DFT results

- Zr2Sn2S4SeTe3 (Cm), 1 + 1 superlattice: PW91 density of states within about 0.4 eV of the Fermi level 0.266 states/eV per atom
- Zr2TaNbN4 (P2_1/m), 2 + 2 superlattice: DFT (PBEsol) density of states within about 0.4 eV of the Fermi level 0.339 states/eV per atom
- NbW (P4/nmm), 4 + 4 superlattice: r²SCAN+D3(BJ)-ATM density of states within about 0.4 eV of the Fermi level 0.640 states/eV per atom
- PdNiTe2Se2 (P2), 2 + 2 superlattice: DFT (r2SCAN) density of states within about 0.4 eV of the Fermi level 0.454 states/eV per atom
- Ba3SrBi2 (Immm): WC density of states within about 0.4 eV of the Fermi level 0.529 states/eV per atom
- WSiGe (Cmme), 2 + 2 superlattice: r²SCAN+D3(BJ) density of states within about 0.4 eV of the Fermi level 0.146 states/eV per atom
- NiAuMgZn (P4/mmm), 1 + 1 superlattice: DFT (PBEsol) density of states within about 0.4 eV of the Fermi level 0.440 states/eV per atom
- HfTiCN (P3m1): DFT (PBE) density of states within about 0.4 eV of the Fermi level 0.379 states/eV per atom
- TiCrN2 (P4/nmm), 2 + 2 superlattice: DFT (PBEsol) (remark: not the ground state) density of states within about 0.4 eV of the Fermi level 0.513 states/eV per atom, spin polarisation near the Fermi level 17.76 %, largest spin moment on one atom 1.933 μB
- HfZrTa2S8 (P2/m): PBE+D3(BJ) density of states within about 0.4 eV of the Fermi level 0.346 states/eV per atom
- lanthanum digermanide (P6/mmm): rSCAN density of states within about 0.4 eV of the Fermi level 0.583 states/eV per atom
- platinum: DFT (r2SCAN) density of states within about 0.4 eV of the Fermi level 1.483 states/eV per atom
- Ni4SiGe3 (Pm): WC density of states within about 0.4 eV of the Fermi level 0.314 states/eV per atom
- AgAu (P3m1), 2 + 2 superlattice: DFT (PBEsol) (remark: doubtful) density of states within about 0.4 eV of the Fermi level 0.274 states/eV per atom
- Mn6Hg2CN (P4/mmm): DFT (PBE) density of states within about 0.4 eV of the Fermi level 0.719 states/eV per atom, spin polarisation near the Fermi level -27.56 %
- PtPdSe4 (P2/m): PBE+D3(BJ) density of states within about 0.4 eV of the Fermi level 0.343 states/eV per atom